First-principles data

According to HISS, a neutral Au-on-Pd antisite (site 1 of 3) in Pd$_5$AuAg$_2$ (Pbam) (cell size N$_{atoms}$ = 32) has a density of states within about 0.4 eV of the Fermi energy of 0.500 states/eV per atom.

According to DFT (r2SCAN), Sr$_2$MgAu$_3$Al$_4$ (P-4m2) has a lattice constant a of 4.441 Å and a unit-cell parameter c of 11.05 Å.

According to mBEEF, a neutral Y vacancy in Mg3YPd4 (P4/mmm) (32-atom cell, from the pure elements) (remark: doubtful: it includes the strain energy of another functional's geometry) has an E$_{form}$ of 3.16 eV.

At the DFT (r2SCAN) level, substitutional Mg on the Ti site in C54 TiSi$_2$ (Fddd) (with 6.25% magnesium) shows a density of states within about 0.4 eV of the Fermi energy of 0.330 states/eV per atom.